DFT results

| compound | system | method | V/N [Å3/atom] |
|---|---|---|---|
| CoPtO2 delafossite | under biaxial strain of -0.75% in the (0001) plane | DFT-PBE | 10.4 |